Calculated properties

crystal & symmetry & system & functional & remark & result \\
\hline
Zn$_3$V & Pm-3m & - & r2SCAN+rVV10//rev-vdW-DF2 & not checked against measurements & Gibbs formation energy at 200 °C, harmonic phonons -0.054 eV atom⁻¹; Gibbs formation energy at 300 °C, harmonic phonons -0.045 eV atom⁻¹; Gibbs formation energy at 400 °C, harmonic phonons -0.036 eV atom⁻¹ \\
CH$_3$C(O)CHC(CH$_2$)O* dissociation to CH$_2$C(O)CHC(CH$_2$)O* + H* on Si-terminated PtSi(011) (cell axes ordered b < a < c) & - & - & harmonic transition-state theory on optB88-vdW//rev-vdW-DF2 & the same calculation in rev-vdW-DF2 missed its lab check on barriers; the barrier may be too low, as DFT didn't follow the whole path & log₁₀ of the forward rate constant k$_f$ (s⁻¹) at 200 °C 6.1; log₁₀ of the forward rate constant k$_f$ (s⁻¹) at 300 °C 7.2; log₁₀ of the forward rate constant k$_f$ (s⁻¹) at 400 °C 7.9; log10 of the reverse rate constant in s⁻¹ at 300 °C, per site at unit coverages 4.6 \\
ZrO2 & P42/nmc & Ag on Zr's site & hybrid DFT (HSE06) & - & d$_{NN}$(Ag–O) at q = +1 1.97 Å; Δr(Ag) from the lattice site, q = +1 0.41 Å; d$_{NN}$(Ag–O) at q = 0 1.97 Å; Δr(Ag) from the lattice site, q = 0 0.40 Å; d$_{NN}$(Ag–O) at q = -1 1.98 Å; Δr(Ag) from the lattice site, q = -1 0.38 Å \\
attack of HF$_2$⁻(aq) that breaks the Ga–O bond of Ga(OH)$_2$(H$_2$O)-OSi(OH)$_3$ (a cluster representing gallium silicate) & - & 3 further explicit waters, etchant at 1 mol/L, a path on which the metal first binds the new group & ωB97M-V/C-PCM//B3LYP-D4 & this method missed its lab check; includes the metal's uptake of water; the metal may hold too few waters; forms with a further bridge, which can be much lower, were left out & G(reactant complex) − G(separated reactants) at 25 °C -13.3 kJ mol⁻¹; ΔG at 25 °C from the separated reactants to the first transition state (Ga–F bond formation with hydrogen transfer) 4.8 kJ mol⁻¹; free-energy difference at 25 °C (first intermediate, with the bond intact and a non-water entering group attached to the metal, minus separated reactants) -43.7 kJ mol⁻¹; ΔG$_{TS2}$ relative to the free reactants (Ga-F bond forming, T = 25 °C) -7.6 kJ mol⁻¹; G(INT2) − G(separated reactants) at 25 °C (bond intact, new non-aqua ligand on the metal) -57.0 kJ mol⁻¹; ΔG(separated reactants → H-transfer TS3) at 25 °C -20.5 kJ mol⁻¹ \\
reduced-density amorphous InGaZnO$_4$ (ρ = 5.24 g cm⁻³) & - & Ga atom (with a share of the trapped electrons; neighbours O at 1.87, 1.91 and 1.98 Å; nearest metal In at 2.70 Å; 1.52 Å from the defect) at an O vacancy (charge 0; the missing O was bonded to 1 In, 1 Ga and 1 Zn; nearest metals Ga at 1.5 Å, In at 1.9 Å, Zn at 3.0 Å, Zn at 3.4 Å and Zn at 3.7 Å) & LAK on r2SCAN geometries & such values missed their lab check; a learned potential made the glass & ⁷¹Ga C_Q -27.7 MHz; η (EFG) 0.54 \\
amorphous In-Zn-O with In:Zn = 1:1 & - & H atom (neighbours Zn at 1.64 Å (which has 3 O), In at 2.09 Å (5 O), In at 2.31 Å (4 O); nearest O at 2.36 and 2.36 Å) at interstitial H (charge -1; as H on metal; nearest metals Zn at 1.6 Å, In at 2.1 Å, In at 2.3 Å, Zn at 2.6 Å and Zn at 3.1 Å) & LAK on r2SCAN geometries & such values missed their lab check, which had only other elements; a learned potential made the glass; usually not the lowest form at this charge; includes a lasting rearrangement of the glass & C_Q (e²qQ/h) of ²H 0.047 MHz; η (EFG) 0.67 \\
gaseous GaMe2(PH3)⁻ & - & singlet, anion of: dimethyl(phosphine)gallium & ωB97X-D3(BJ) & - & zero-point energy correction 2.559 eV \\
the aqueous cleavage of the Ge-O bond of Ge(OH)3-OSiH3 (a cluster model of SiGe's oxide) by water (helped by NH3) & - & 3 further explicit waters, etchant at 1 mol/L, associative path & r2SCAN-D4/SMD//B3LYP-D4 & this method missed its lab check; the change with temperature is unreliable & log10 of the reaction rate per bond in 1/s from the Eyring equation at 80 °C with 1 M etchant 7.0 \\
zinc blende Si$_{0.5}$Ge$_{0.5}$ & - & phosphorus-fluorine pair (P$_\text{Si}$–F$_\text{i}$), an ordered alloy, in its lowest form at each charge & DD-r2SCAN & not checked against measurements & algebraically smallest eigenvalue of P$_{ij}$, the elastic dipole tensor, in the 0 charge state (positive if the crystal expands) 0.7 eV; P$_2$ (q = 0), elastic dipole tensor eigenvalue with P$_1$ ≤ P$_2$ ≤ P$_3$ (positive for expansion) 3.3 eV; largest principal value of the elastic dipole tensor in charge state 0 (positive for lattice expansion) 3.9 eV \\
electron-induced ion-pair dissociation of gaseous InCl$_2$(OH$_2$) into H$_2$O⁺ and InCl$_2$⁻ & - & - & CCSD(T)//ωB97X-D3(BJ) & not checked against measurements & thermochemical threshold E$_{th}$(0 K) 9.79 eV \\
interstitial H near the pseudomorphic Al$_{0.25}$Ga$_{0.75}$N/GaN(0001) interface & - & 2.5 Å into the GaN from interface 2, the N face, (000-1), of GaN against Al0.25Ga0.75N, bonded to 1 N at charge +1, bonded to 3 Ga at charge -1 & TASK & one site in one model; one charge is only metastable; the same calculation in HSE06 missed its lab check & energy of the +1/0 transition level relative to the valence-band edge of GaN 3.38 eV \\
CaSi & Cmcm & interstitial calcium (Ca$_\text{i}$) & DFT (r2SCAN) & this method missed its lab check on diffusion in compounds; uses lower magnetic states in which it wasn't relaxed & migration barrier along the a axis 0.77 eV; total activation enthalpy of diffusion along [100], ΔH$_f$ + ΔH$_m$, at stoichiometry and 300 °C 4.62 eV; migration barrier along c 1.27 eV; Q∥c (formation plus migration), stoichiometric crystal at 300 °C 5.12 eV \\